- HLaO(110) in F-43m, No. 216, 7.9 Å thick: SevenNet-l3i5 (machine-learned potential) surface energy per unit area 0.70 J m-2